| formula | case | functional | remark | Ti 2p3/2 core-level shift with respect to the substrate line [eV] |
|---|---|---|---|---|
| chlorinated rutile TiO2(110), with 2.6 terminal Cl and 2.6 bridging Cl per nm² | surface Ti atom (bonded to 5 O, and to F of the adsorbate; 2.2 Å below the adsorbate-free surface's top heavy atom) beside reacted F2 (split into 2 × F (on Ti)), coverage 0.87 per nm² | PBEsol ΔSCF on r2SCAN+rVV10 geometries | its lab check passed, but had no case like this; the substrate's Ti line converged slowly; other products may be lower; less sure, as electrons probably drifted into a level that the hole pulls down; less sure for a transition metal in a compound | 0.45 |